Within r2SCAN+rVV10 on r2SCAN geometries, the recoil ejection of O from the surface of clean RuO2(110) surface (T = 0 K, cell area A = 1.18 nm², outward recoil ⊥ surface, outermost O bound to 2 substrate Ru atoms) (remark: not checked against measurements; r2SCAN probably overstates the slab's magnetism) is found to have a frozen-atom removal energy (to take neutral O far away with every atom frozen) of 5.72 eV. The recoil ejection of F from the surface of initially bare Mo(100), then modified (added F: 7.6 per nm²) (kick along the outward normal to the F atom, which has 2 F-Mo bonds to the surface and lies 0.01 Å below the highest atom, 0.79 nm² cell at 0 K) was studied in r2SCAN+rVV10 on r2SCAN geometries (remark: the same calculation in r2SCAN missed its lab check on differences between elements' cohesive energies), where its frozen-atom removal energy (to take neutral F far away with every atom frozen) equals 5.67 eV. Within RPBE on r2SCAN geometries, the recoil ejection of F from the surface of (111) face of silicon with F at a coverage of 2.6 nm⁻² substituting for Cl in an original termination of one Cl per outermost atom (F atom 0.45 Å below the topmost atom, with 1 F-Si bond to the surface, recoil along the outward surface normal, 1.15 nm² cell, 0 K) (remark: the same calculation in r2SCAN missed its lab check on differences between elements' cohesive energies) is found to have a frozen-atom removal energy (to take neutral F far away with every atom frozen) of 5.50 eV. The recoil ejection of In from the surface of clean InP(110) surface (1.47 nm² cell at 0 K, In with 3 In-P bonds to the surface lying 0.64 Å below the highest atom, kick at 25° from the outward normal and a random open azimuth) was studied in HSE06 on r2SCAN geometries (remark: not checked against measurements), where its frozen-atom removal energy (to take neutral In far away with every atom frozen) equals 5.95 eV. The recoil ejection of H3O from the surface of α-cristobalite SiO2(101) with 4.9 single silanols per nm², then modified (added HCl: 2.5 per nm²) (kick along the outward normal to the group H3O as a whole, which has no covalent bonds to the surface and whose O lies 0.99 Å below the highest atom, 1.63 nm² cell at 0 K) was studied in DFT (r2SCAN) (remark: not checked against measurements; it's an ion on the surface but leaves neutral, so this includes moving an electron), where its frozen-atom removal energy (to take neutral H3O far away with every atom frozen) equals 6.30 eV. The recoil ejection of HfCl from the surface of amorphous HfO2 surface with 6.7 nm⁻² OH, modified by OH→Cl replacement at 5.0 nm⁻² (outward normal recoil direction for the entire HfCl unit, held by 3 Hf-O and 2 Hf-Cl bonds to the surface, Hf 2.36 Å below the uppermost atom, 1.19 nm² slab at 0 K) was studied in r2SCAN+rVV10 on r2SCAN geometries (remark: not checked against measurements; a learned potential made the glass), where its frozen-atom removal energy (to take neutral HfCl far away with every atom frozen) equals 19.23 eV. Within r2SCAN+rVV10 on r2SCAN geometries, the recoil ejection of O from the surface of fluorinated bixbyite In2O3(111), with 10.1 F per nm² (kick along the outward normal to the O atom, which has 3 O-In bonds to the surface and lies 1.27 Å below the highest atom, 1.78 nm² cell at 0 K) (remark: not checked against measurements) is found to have a frozen-atom removal energy (to take neutral O far away with every atom frozen) of 6.57 eV. Within DFT (r2SCAN), the recoil ejection of H from the surface of hydroxylated β-Ga2O3(010), with 5.8 terminal OH and 5.8 bridging OH per nm² (hydrogen at the very top of the slab, attached through 1 H–O bond, recoiling perpendicularly outward, 0 K, 1.37 nm² cell) (remark: not checked against measurements) is found to have a frozen-atom removal energy (to take neutral H far away with every atom frozen) of 5.37 eV. Within PBEsol on r2SCAN geometries, the recoil ejection of WF from the surface of F-modified W(110) (1.2 F nm⁻² added to the bare surface) (kick along the outward normal to the group WF as a whole with ligands that it shared with its neighbours, which has 10 W-W and 1 F-W bonds to the surface and whose W lies 1.62 Å below the highest atom, 0.85 nm² cell at 0 K) (remark: the same calculation in r2SCAN missed its lab check on differences between elements' cohesive energies) is found to have a frozen-atom removal energy (to take neutral WF far away with every atom frozen) of 11.39 eV. Within DFT (r2SCAN), the recoil ejection of O from the surface of O-modified Ru(10-10) (1.1 O nm⁻² added to the bare surface) (T = 0 K, cell area A = 0.92 nm², outward recoil ⊥ surface, outermost O bound to 3 substrate Ru atoms) (remark: this method missed its lab check on differences between elements' cohesive energies; r2SCAN probably overstates the slab's magnetism) is found to have a frozen-atom removal energy (to take neutral O far away with every atom frozen) of 5.69 eV. The recoil ejection of O from the surface of fluorinated anatase TiO2(001), with 4.7 terminal F per nm² (O recoil perpendicular to and away from the surface, site 0.91 Å below the outermost atom, 2 O–Ti surface bonds, cell area 1.28 nm², 0 K) was studied in DFT (r2SCAN) (remark: not checked against measurements), where its frozen-atom removal energy (to take neutral O far away with every atom frozen) equals 8.85 eV. Within HSE06 on r2SCAN geometries, the recoil ejection of Zr from the surface of monoclinic ZrO2 (-111) slab, initially bare and then modified by exchanging O for 2 Cl (3.0 per nm²) (outward normal recoil of Zr (4 Zr-O, 2 Zr-Cl surface bonds, depth 2.35 Å below the top atom), cell area 1.33 nm², 0 K) (remark: not checked against measurements; the free atom's calculated spin isn't the real one's) is found to have a frozen-atom removal energy (to take neutral Zr far away with every atom frozen) of 22.88 eV. The recoil ejection of In from the surface of bare InAs(110) (kick along the outward normal to the In atom, which has 3 In-As bonds to the surface and lies 0.72 Å below the highest atom, 1.57 nm² cell at 0 K) was studied in DFT (r2SCAN) (remark: not checked against measurements), where its frozen-atom removal energy (to take neutral In far away with every atom frozen) equals 5.50 eV.